At the r2SCAN level, the (0001) surface of Ti2Ta2AlC3 (space group P63/mmc) shows a surface energy of 2.63 J/m².

At the r²SCAN+U+rVV10 level, a (10-11) slab of trigonal As1 Ge1 Ni2 O7 Tl1 (space group P31c) shows a surface energy of 1.03 J/m².

According to r2SCAN, a (011) slab of orthorhombic Ge3 Mn3 Ni1 (space group Pnma) has a surface energy of 1.22 J/m².

At the r2SCAN level, a (001) slab of orthorhombic Be2 Ni1 Rh1 Ta2 (space group Cmcm) (spin polarization neglected) shows a surface energy of 2.46 J/m².

According to r2SCAN, a (211) slab of cubic B2 Ca3 N4 (space group I213) (remark: may be polar) has a surface energy of 1.09 J/m².

At the r2SCAN level, a (102) slab of tetragonal Re2 V1 (space group I4/mmm) shows a surface energy of 3.58 J/m².

According to r²SCAN+rVV10, a (201) slab of tetragonal Ba5 Bi2 O2 (space group P4/mmm) (remark: may be polar) has a surface energy of 0.65 J/m².

At the r2SCAN level, a (0001) slab of trigonal Co1 Pd1 Pt1 (space group P-3m1) shows a surface energy of 0.98 J/m².

At the r2SCAN level, a (110) slab of cubic Li2 Pd1 Sn1 (space group F-43m) shows a surface energy of 0.88 J/m².

According to r2SCAN, a (11-20) slab of hexagonal Co3 Si1 Ta2 (space group P63/mmc) has a surface energy of 2.77 J/m².

According to PBEsol, a (101) slab of tetragonal ordered Hf0.5Zr0.5Fe2Si (space group P4/mmm) (spin polarization neglected) (remark: may be polar) has a surface energy of 3.15 J/m².

According to r2SCAN, a (10-17) slab of rhombohedral Co2 Na1 O4 (space group R-3m) has a surface energy of 0.91 J/m².

At the r2SCAN level, a (110) slab of KSbO3-type Bi3Ir3O11 shows a surface energy of 1.25 J/m².

At the r2SCAN level, the (10-14) surface of KNa11Rh6F36 (space group R3) shows a surface energy of 0.33 J/m².

According to r²SCAN+D4, the (001) surface of SbAsO4 (space group P21/m) has a surface energy of 0.23 J/m².

According to r2SCAN, a (001) slab of tetragonal Au1 Pt1 Zr1 (space group P-4m2) has a surface energy of 1.84 J/m².